[r2SCAN meta-GGA] O interstitial near the amorphous HfO2/amorphous InGa3Zn2O8 interface, 0.7 Å into the amorphous HfO2 from interface 1, bonded to 1 O at charge +2, bonded to 2 Hf + 2 Zn at charge -2 (remark: one site in one model; a metastable level in HSE06; the glass itself may hold the carrier; includes a wider rearrangement of the stack; not converged with the cell's size; the same calculation in HSE06 missed its lab check): thermodynamic transition level ε(0/-1) relative to the valence band maximum of amorphous InGa3Zn2O8 = 1.22 eV
[HISS] O-site N with added H close to the a-Al2O3/a-InGa3Zn2O8 interface, 2.5 Å into the amorphous InGa3Zn2O8 from interface 1 (remark: one site in one model; a metastable level in HSE06; the passivant doesn't stay bonded at the defect; includes a wider rearrangement of the stack; the same calculation in HSE06 missed its lab check): thermodynamic transition level ε(+1/0) relative to the valence band maximum of amorphous InGa3Zn2O8 = 1.38 eV